r²SCAN+rVV10 run on hexagonal Fe₄LuB (P6/mmm), neutral lutetium vacancy (20-fold site), calculated in a cell of 36 atoms finished: DOS near EF (about ±0.4 eV) = 0.576 states/eV per atom, spin polarization P close to the Fermi level = -42.89 %, total magnetization of the cell = 51.01 Bohr magnetons, largest single-site spin moment (m_max) = 2.849 Bohr magnetons
PBEsol run on monoclinic V₂SrO₆ (C2/m), (010) slab, 3.6 Å thick layer finished: surface energy γ = 0.48 J/m^2
PET-OMat-S (machine-learned potential) run on PdAu2Sn2 (C2/c) finished: lowest zone-center optical phonon frequency (negative if imaginary) = 27.41 cm^-1
r²SCAN+rVV10 run on rhombohedral K₅F₄Cl (R-3m), neutral fluorine vacancy (site 1 of 2), 40-atom cell, chemical potentials of the pure elements finished: ΔEf = 6.59 eV
HISS run on hexagonal Au₄Mg₆Sr (P-6m2) finished: DOS near EF (about ±0.4 eV) = 0.372 states/eV per atom
OFR2 run on tetragonal Pd₃Ca₂ (P4/mbm), (100) slab, 14.0 Å thick layer finished: DOS near EF (about ±0.2 eV) = 0.335 states/eV per atom
DSH run on β-FeSi₂ finished: computed max. energy gap near EF = 1.436 eV, computed electronic gap between occupied and empty levels = 1.436 eV; vs observed: band gap = 0.86 eV (β, 77 K, indirect, optical measurements)
PET-OMAD-S (machine-learned potential) run on tetragonal HgAgCuSiS₄ (I-4) finished: polycrystalline transverse sound velocity = 2.034 km/s, θD^el = 250.8 K